DFT results

Crystal	Symmetry	System	Theory	Result
Ga<sub>2</sub>ScYO<sub>6</sub>	P-3m1	(10-10) plane strained biaxially by -1.5%	r2SCAN	CBM effective mass 0.38 m₀
Be<sub>2</sub>Li<sub>2</sub>CSe	P4mm	-	RPBE	calculated E<sub>g</sub>^dir 1.887 eV